rearranged amorphous SiO2 with F, one impact of a neutral 50 eV Ar atom, 0 K slab, normal-incidence trajectory whose line lies 0.56 Å from F 1.4 Å under the top and 0.92 Å from Si 2.3 Å under the top, taken at the projectile's force maximum; r2SCAN molecular dynamics (remark: the slab is thin for this impact; one trajectory, not a mean; a learned potential made the glass); projectile depth d below the host's uppermost atom (d < 0 above it): 0.38 Å
ZnTe:Sb (F-43m, [Sb] = 1.1×10²¹ cm⁻³, 6.25% of the Te sublattice), neutral dopant repeated periodically, cell clamped at the dopant-free r2SCAN+rVV10 lattice, SO coupling ignored; DFT-r2SCAN (remark: the same calculation in HSE06 missed its lab check; the mass is rough, as the band is strongly mixed); hole effective mass from the plasma frequency: 0.528 m_e; unscreened plasma frequency: 1.70 eV
adsorbate-free AlN(10-10), ordered monolayer of the phosphonic acid C18H39O3P (R-PO(OH)2 → RPO3H* + H*, R = octadecyl, H* on a surface anion), coverage 3.24 molecules nm⁻², 1 per surface cell; rev-vdW-DF2 (remark: this kind of calculation missed its lab check; such changes were mostly too negative; protons moved, so the layer isn't quite the equation's product); coating-induced vacuum level shift without band bending: 0.69 eV
Mn-for-Al substitution at the Al3Sc(111)‖bilayer-graphene coincidence interface, 1 solute per 0.87 nm², 3:16 surface-cell coincidence, twist 30°, graphene strain 1.8% and 1.8%; RPBE+D4 (remark: the same calculation in r2SCAN missed its lab check; an idealized interface, with no sites tried inside the graphene); effect of solute on work of separation, per solute atom, Rice-Wang (positive = cohesion-enhancing, negative = embrittling), Al3Sc-side fracture surface carrying the solute: 0.03 eV
4H-SiC, defect pair of an arsenic substitutional on silicon and a magnesium substitutional on silicon, lowest-energy configuration for each charge state; DD-r2SCAN (remark: not checked against measurements); relaxation volume in charge state -1 with the Fermi level at the valence band maximum: 9.5 Å³; relaxation volume of the defect with charge -1, electron chemical potential at the CBM: 9.0 Å³; biaxial strain coefficient of the formation energy ((001) plane, tensile strain positive) in charge state -1, Fermi energy at the valence-band maximum: -235 meV/%; lowest slope of formation energy vs. tensile strain among defect orientations, uniaxial stress along [100], charge -1, Fermi level at the valence band maximum: -96 meV/%; maximum strain derivative of the defect formation energy over orientations, uniaxial tension along [100], charge state -1, Fermi level at the VBM: -92 meV/%
amorphous Al2O3 on amorphous SiO2, Al atom (bonded to 4 O at 1.70 to 1.89 Å; 2.9 Å from the defect's centre; 3.2 Å into the amorphous Al2O3 from the interface) at an O vacancy with added 2 H (charge +2; 0.4 Å into the amorphous Al2O3 from the interface) in a stack; r2SCAN ΔSCF on HSE06 geometries (remark: atoms' shifts narrowly missed their lab check; one small model of the interface; includes a wider rearrangement of the stack; the frozen core made Al's shifts 12% off in test molecules); Al 2p XPS peak shift toward higher binding energy from the average position inside the amorphous Al2O3 before the defect is introduced: 1.47 eV
otherwise clean Ge(001)-2×1, reaction CH2CH(CH3)2* → H* + CH2C(CH3)2(g) (β-hydride elimination; the group's β H atom goes to a surface Ge atom that is two bonds from its site) at the two atoms of one dimer (Ge-CH2CH(CH3)2 and Ge-H), 2.56 nm² cell; transition-state theory on HSE06-D3(BJ)//r2SCAN+rVV10 (remark: not checked against measurements; the products lie above the transition state); base-10 logarithm of the barrier-crossing rate constant in s⁻¹ at 300 °C: 0.3; base-10 logarithm of the barrier-crossing rate constant in s⁻¹ at 400 °C: 2.2; base-10 logarithm of the barrier-crossing rate constant in s⁻¹ at 500 °C: 3.7
W(CH3)(CH)_ads on tungsten (110); optB88-vdW//rev-vdW-DF2 (remark: the same calculation in rev-vdW-DF2 missed its lab check); formation energy referenced to solid W and gas-phase CH4 and H2: 1.18 eV
amorphous In-Zn oxide (In:Zn = 1:3), O atom (bonded to 4 Zn; 2.99 Å from the defect) at interstitial H (charge -1; as H on metal; nearest metals Zn at 1.6 Å, In at 1.9 Å, Zn at 2.7 Å, Zn at 3.0 Å and Zn at 3.1 Å); HSE06 on r2SCAN geometries (remark: such values missed their lab check; a learned potential made the glass; usually not the lowest form at this charge; the sign means little, as η is near 1); ¹⁷O quadrupolar coupling constant C_Q: -2.26 MHz
CH3CH(CH3)OH* decomposition to CH3CH(CH2)OH* and H* on the (110) face of molybdenum carrying 2.3 acetylacetonate groups per square nanometer, 1.75 nm² cell, acac: acetylacetonate; harmonic transition-state theory on optB88-vdW//rev-vdW-DF2 (remark: the same calculation in rev-vdW-DF2 missed its lab check on clean surfaces' barriers; the layer has a lower arrangement that the search missed; may be too fast, as any rise to the separated fragments isn't counted); log10 of the forward rate coefficient in s⁻¹ at 200 °C: 3.5; log10 of the forward rate coefficient in s⁻¹ at 300 °C: 5.1; log10 of the forward rate coefficient in s⁻¹ at 400 °C: 6.3
P at the Σ13 symmetric tilt grain boundary of fcc Cu with boundary plane (431) and tilt axis [-111], Γ = 1/0.98 atoms/nm²; DFT-r2SCAN (remark: not checked against measurements); surface binding energy of the solute relative to a substitutional site in bulk Cu, negative for binding, at the most stable site on either fracture surface: -1.58 eV
MoN in Pnma, #62, potassium diffusing by the vacancy mechanism, on the Mo site, paired with a V_Mo, axes b < c < a; optB86b-vdW on r2SCAN geometries (remark: not checked against measurements; the perfect host can distort, which makes this less sure; a structure wasn't relaxed in its final electronic state); impurity–vacancy binding energy (positive if attractive): 0.70 eV
amorphous In-Ga oxide (In:Ga = 3:1), Ga atom (bonded to 6 O; 2.93 Å from the defect) at interstitial H (charge -1; as H on metal; nearest metals In at 1.8 Å, In at 2.3 Å, Ga at 2.4 Å, Ga at 2.6 Å and Ga at 2.9 Å); DFT-r2SCAN (remark: such values missed their lab check; a learned potential made the glass; it may ionize in a larger cell; usually not the lowest form at this charge; the sign means little, as η is near 1); ⁷¹Ga quadrupole coupling constant (C_Q): -14.1 MHz; electric-field-gradient (EFG) asymmetry η: 0.90
m-phase HfO2 (P21/c) containing scandium at 6.25% and molybdenum at 3.12% of all cations, 0 GPa, Hf29Sc2MoO64 quasirandom supercell, single configuration; r2SCAN+rVV10; lattice angle β: 99.3 degrees; volume per cation: 34.10 Å³
elementary step CH3OH* → CH2OH* + H* on Cl-covered Ir(111) with 7.8 preadsorbed Cl atoms per nm², A = 1.03 nm²; harmonic transition-state theory on optB88-vdW//rev-vdW-DF2 (remark: the same calculation in rev-vdW-DF2 missed its lab check on clean surfaces' barriers; the barrier may be too high, as the path starts above the reactants' lowest state; the layer rearranges into a higher form than its reference, and a lower one may exist; the search may have missed a lower arrangement of the layer); log10(reaction probability per collision from the gas) at 300 °C, site blocking by the layer ignored: -7.6
the transition state of the gas-phase protolysis VOCl3 + H2O2 → VO(OOH)Cl2 + HCl, singlet path; ωB97X-D3(BJ); length of the breaking V–Cl bond: 2.57 Å; Mayer bond order of the scissile vanadium–chlorine bond: 0.57; length of the breaking H–O bond: 1.32 Å; Mayer bond order of the scissile hydrogen–oxygen bond: 0.31; V-O distance (forming bond): 1.95 Å; Mayer bond order between the bond-forming V and O atoms: 0.81